At the r2SCAN+rVV10 level, orthorhombic BrFGe (Pnma, #62) shows an enthalpy of formation of -1.35 eV per atom. According to r2SCAN+D4, P4N4Cl8 (I-42m) has an enthalpy of formation of -0.74 eV per atom. When P3N3Cl6 (Pnma) is measured, the formation enthalpy is -194.1 kcal/mol, or -0.7014 eV/atom (relative to white phosphorus). According to r2SCAN meta-GGA, rhombohedral ruthenium diboride (RuB₂) (R3̄m, #166) has an enthalpy of formation of -0.22 eV per atom. According to r2SCAN meta-GGA, cubic GeRh₂Zn (Fm3̄m, #225) has an enthalpy of formation of -0.52 eV per atom. According to r2SCAN meta-GGA, monoclinic F₄LiOTa (Cc, #9) has an enthalpy of formation of -3.38 eV per atom. According to r2SCAN meta-GGA, cubic CuO₃Ti₃ (Pm3̄m, #221) has an enthalpy of formation of -1.87 eV per atom. According to r2SCAN meta-GGA, tetragonal MgRu₂Y₂ (I4/mmm, #139) has an enthalpy of formation of -0.09 eV per atom. According to r2SCAN meta-GGA, orthorhombic Rh₂Sn (Pnma, #62) has an enthalpy of formation of -0.37 eV per atom. According to optB86b-vdW, rhombohedral Bi₂PbPo₄ (R3̄m, #166) has an enthalpy of formation of -0.18 eV per atom. At the r2SCAN+rVV10 level, YBr3(ClO2)2 (P-1) shows an enthalpy of formation of -0.84 eV per atom. At the r2SCAN meta-GGA level, YAg2Si2 (I4/mmm) shows an enthalpy of formation of -0.42 eV per atom. At the GGA-PBE level, cubic MoTi₃ (Fm3̄m, #225) shows an enthalpy of formation of 0.01 eV per atom. At the r2SCAN+rVV10 level, triclinic BrH₂LuO₅ (P1, #1) shows an enthalpy of formation of -1.37 eV per atom. According to r2SCAN meta-GGA, Mg3In (R-3m) has an enthalpy of formation of -0.11 eV per atom. According to r2SCAN+D4, monoclinic tellurium(IV) oxide (TeO₂) (P2₁/c, #14) has an enthalpy of formation of -1.05 eV per atom. Measurements on TeO2 (P41212) find a formation enthalpy of -322.6 kJ/mol (298 K). At the r2SCAN meta-GGA level, cubic InNa₂Pt (F4̄3m, #216) shows an enthalpy of formation of -0.31 eV per atom.